Simulation summary

baddeleyite (zirconium dioxide), Nb-on-Zr substitution next to a Cl-on-O substitution, charge +1, spin 1/2, on the O site with 3 Zr at a mean 2.09 Å, about C1 symmetry, nucleus: O with 1 Nb at 2.03 Å and 3 Zr at 2.16 to 2.29 Å, 2.03 Å from the atom with the most spin
functional: DD-PBE0 on HSE06 geometries
isotropic ¹⁷O HFCC: -1.26 MHz
anisotropic ¹⁷O hyperfine coupling constant b (A∥ = a + 2b): -8.09 MHz
C_Q(¹⁷O): -1.01 MHz
local spin population from Voronoi analysis: 0.057 electrons

hafnia (HfO2) in Pca21, La-on-Hf substitution, charge +2, spin 3/2, about C1 symmetry, nucleus: O with 3 Hf at 2.14 to 2.27 Å and 1 O at 2.29 Å, with the most spin
functional: DD-PBE0 on HSE06 geometries
remark: a lower, rearranged state exists; the ground state is unsure; the defect's images may have set the spin's place; the electron may be partly the host's own
isotropic ¹⁷O HFCC: -17.9 MHz
anisotropic ¹⁷O hyperfine coupling constant b (A∥ = a + 2b): -30.5 MHz
C_Q(¹⁷O): -8.76 MHz
local spin population from Voronoi analysis: 0.589 electrons